First-principles data

Crystal & System & Theory & Remark & Transition level above valence band of In0.5Ga0.5As (+2/+1) [eV] & Transition level above valence band of In0.5Ga0.5As (+2/0) [eV] \\
\hline
an O vacancy near the interface of Al2O3 on cation-terminated In0.5Ga0.5As(001) & 3.3 Å into the amorphous Al2O3 from interface 2, the lower cation-terminated (001) face of In0.5Ga0.5As against Al2O3, at a site bonded to 3 Al & HISS & one site in one model; one charge is only metastable; a nearby site is lower; a lower state of another sort isn't counted; a lower structure may be missing; the same calculation in HSE06 missed its lab check & 2.11 & 1.39 \\